Simulation summary

r2SCAN + Kubo-Greenwood on PBEsol geometries gives randomly distributed Ru_Al substitutional defects in RuAl [#221] (2.8 defects per 100 lattice sites, i.e. 6% of the Al sublattice, static lattice, directionally averaged) (remark: not checked against measurements; run without spin, though such a defect may be magnetic) a residual resistivity ρ0 of 24.8 μΩ cm and a specific residual resistivity of the defects ρ0/c of 8.8 μΩ cm per % of sites.
r2SCAN + Kubo-Greenwood on PBEsol geometries predicts that a random distribution of silicon vacancies in Ru2Si [#62] (6.2 defects per 100 lattice sites, i.e. 19% of the Si sublattice, static lattice, directionally averaged) (remark: not checked against measurements; many defects may have changed form on relaxing; a cell changed shape, which a film might not allow; not fully relaxed) has a residual resistivity ρ0 of 130 μΩ cm and a specific residual resistivity of the defects ρ0/c of 21 μΩ cm per % of sites.
LDA + Kubo-Greenwood on PBEsol geometries gives atomic site-swapping disorder in VSi2 [#180] (S_LRO = 0.90, versus 1 for the ordered crystal and 0 for random site occupancy, static ions, orientational average) (remark: not checked against measurements; the host has few or slow carriers, so it may be off severalfold) a residual resistivity ρ0 of 150 μΩ cm.
LDA + Kubo-Greenwood on PBEsol geometries gives randomly placed Mo atoms on Al sites in Mo3Al [Pm-3n] (6.2 per 100 lattice sites, or 25% of the Al sites, atoms at rest, averaged over directions) (remark: not checked against measurements) a residual resistivity ρ0 of 90.7 μΩ cm and a specific residual resistivity of the defects ρ0/c of 15 μΩ cm per % of sites.
PBEsol + Kubo-Greenwood gives randomly distributed Si_W substitutional defects in WSi2 [#139] (3.2 defects per 100 lattice sites, i.e. 10% of the W sublattice, static lattice, directionally averaged) (remark: not checked against measurements; the host has few or slow carriers, so it may be off severalfold) a residual resistivity ρ0 of 269 μΩ cm and a specific residual resistivity of the defects ρ0/c of 85 μΩ cm per % of sites.
PBEsol + Kubo-Greenwood predicts that nitrogen atoms inserted at random interstitial positions in Ti [#194] (mean over directions with stationary atoms, 12.0 defects for every 100 sites of the host lattice) (remark: not checked against measurements) has a residual resistivity ρ0 of 113 μΩ cm and a specific residual resistivity of the defects ρ0/c of 9.4 μΩ cm per % of sites.
r2SCAN + Kubo-Greenwood on PBEsol geometries gives randomly placed interstitial O atoms in CoSi2 [Fm-3m] (12.1 per 100 lattice sites, atoms at rest, averaged over directions) (remark: not checked against measurements) a residual resistivity ρ0 of 197 μΩ cm and a specific residual resistivity of the defects ρ0/c of 16 μΩ cm per % of sites.
PBEsol + Kubo-Greenwood gives hydrogen atoms inserted at random interstitial positions in NiSi [#62] (mean over directions with stationary atoms, 6.2 defects for every 100 sites of the host lattice) (remark: not checked against measurements; the extrapolation to zero broadening is over 20% unsure; may be somewhat high, as the method gives the perfect crystal a resistivity too) a residual resistivity ρ0 of 4.4 μΩ cm and a specific residual resistivity of the defects ρ0/c of 0.70 μΩ cm per % of sites.